r²SCAN run on La2ScAu2 [P4/mbm] finished: hydrostatic bulk modulus = 67.7 GPa
r²SCAN run on RuMn4Mo [F-43m, no. 216] finished: interband contribution to ε2 at 0.5 eV = 85, interband contribution to ε2 at 0.75 eV = 54, interband contribution to ε2 at 1 eV = 46, interband contribution to ε2 at 1.25 eV = 42, interband contribution to ε2 at 1.5 eV = 43, interband contribution to ε2 at 2 eV = 31